r²SCAN+rVV10 on r²SCAN geometries predicts that nickel interstitial in amorphous HfSiO4 (EF = E_CBM − Eg/2) (remark: not checked against measurements; a learned potential made the glass) has an equilibrium charge state of 1 e. HSE06 on r²SCAN geometries predicts that Si-site Be impurity at the 90-degree Shockley partial dislocation in Si (Fd-3m, no. 227) (Burgers vector 1/6⟨112⟩, line along ⟨110⟩, glide plane (111), core structure: glide set, with the double-period reconstruction, one defect per 15.4 Å of line) (remark: not checked against measurements) has a most stable charge state at the dislocation core with the Fermi level at mid-gap of -1 e, a most stable charge state in the bulk with the Fermi level at mid-gap of -2 e, an ε(0/-1) − E_VBM,bulk at the core of 0.39 eV, an ε(-1/-2) − E_VBM,bulk at the core of 0.76 eV, a bulk defect level (0/-1) above Ev of 0.12 eV and a bulk defect level (-1/-2) above Ev of 0.40 eV. HSE06 on r²SCAN geometries predicts that V replacing B at a full screw dislocation in BN (F-43m, no. 216) (Burgers vector 1/2⟨110⟩, line along ⟨110⟩, lowest-energy core found, one defect per 10.2 Å of dislocation line) (remark: not checked against measurements) has a most stable charge state at the dislocation core with the Fermi level at mid-gap of 0.00 e, a most stable charge state in the bulk with the Fermi level at mid-gap of 0.00 e, an ε(+1/0) − E_VBM,bulk at the core of 2.09 eV, an ε(0/-2) − E_VBM,bulk at the core of 4.06 eV, a bulk defect level (+2/+1) above Ev of 0.23 eV and a bulk defect level (+1/0) above Ev of 1.92 eV. DD-PBE0 on r²SCAN geometries predicts that rhodium interstitial in amorphous CaMgSi2O6 (EF = E_CBM − Eg/2) (remark: not checked against measurements; a learned potential made the glass) has an equilibrium charge state of 2 e. r²SCAN+rVV10 on r²SCAN geometries predicts that cobalt interstitial in amorphous AlN (EF = E_CBM − Eg/2) (remark: not checked against measurements; a learned potential made the glass) has an equilibrium charge state of 1 e. r2SCAN meta-GGA gives an extra Co atom in amorphous Y2O3 (Fermi level at mid-gap) (remark: not checked against measurements; a learned potential made the glass) an equilibrium charge state of 1 e. DD-PBE0 on r²SCAN geometries gives iridium interstitial in amorphous HfAl2O5 (EF = E_CBM − Eg/2) (remark: not checked against measurements; a learned potential made the glass) an equilibrium charge state of 1 e. r2SCAN meta-GGA gives an extra Ti atom in organosilicate glass (SiCOH) with one methyl group to each Si (Fermi level at mid-gap) (remark: not checked against measurements; the glass is a bond-switching model; a higher charge may be more stable; no lower charge was tried) an equilibrium charge state of 1 e.